At the r2SCAN meta-GGA level, La3Fe in Pnma shows a ΔH_f of 0.15 eV/atom. At the r2SCAN meta-GGA level, Co₈MoZr₃ in R3m, #160 shows a μ_Mo of 1.19 Bohr magnetons. According to r2SCAN meta-GGA, Ir₃RhCa₂Sb₄ in P4̄m2, #115 has a minimum iridium–antimony bond distance d_min of 2.58 angstrom, a minimum rhodium–antimony bond distance d_min of 2.64 angstrom and a minimum calcium–antimony bond distance d_min of 3.40 angstrom. According to r2SCAN shifted to the HSE06 gap, KCsH₄ in P1, #1 has a refractive index for 589 nm light polarised at an angle of 38° to the b-axis of 1.63, a RI at 589 nm (vibration direction 38° from a) of 1.65 and a refractive index at 589 nm at 55° to the c axis of 1.70. At the HSE06 hybrid DFT level, SrCaCoP₂O₈ in P1̄, #2 shows a calculated E_g (direct) of 4.80 eV. According to r2SCAN shifted to the HSE06 gap, Pm₂PrLi₃Se₆ in C2/m, #12 (remark: 4f levels left out) has a calculated excess of the optical onset over the energy gap of 0.98 eV, a direct absorption onset at α = 10 μm⁻¹ of 3.20 eV, a 589 nm absorption coefficient due to k-conserving transitions of 0.00 per μm and a photovoltaic efficiency limit of a 0.5 μm film from direct optical transitions of 2.2 %. At the r2SCAN meta-GGA level, Zr2Ni4GaSb in P-3m1 shows a n(Zr 4d) per atom summed over filled states of 3.1, an occupied Zr 4d band centre relative to E_F of -2.52 eV, a n(Ni 3d) per atom summed over filled states of 8.9, an occupied Ni 3d band centre relative to E_F of -2.13 eV, a n(Ga 4s) per atom summed over filled states of 1.2 and an occupied Ga 4s band centre relative to E_F of -7.23 eV. At the r2SCAN meta-GGA level, MgTl₂SiS₄ in I4̄2m, #121 shows an ab-plane effective electron mass of 0.61 m_0 and an electron effective mass along [001] of 0.16 m_0. At the r2SCAN+rVV10 level, BiCu₃O₈Se₂Cl francisite shows a ΔH_f of -0.97 eV/atom. According to r2SCAN+rVV10, SbAs3 in R3m has an interband contribution to ε_2 at 3 eV of 34 and an interband contribution to ε_2 at 5 eV of 7.2. At the r2SCAN meta-GGA level, Au₂Cu₂Pd in Cmc2₁, #36 shows a ΔH_f of -0.05 eV/atom. According to r2SCAN meta-GGA, Sr4PtCu3 in Pmm2 has an average atomic basin volume of strontium from Bader analysis of 22.6 Å³, an average atomic basin volume of platinum from Bader analysis of 37.2 Å³ and an average atomic basin volume of copper from Bader analysis of 31.2 Å³.